DFT results

[DFT-HSE06] BaCuN (Cmcm): calculated band gap = 0.34 eV
[r²SCAN+rVV10] O6Sb2U (#12): net moment = 0.00 μB/atom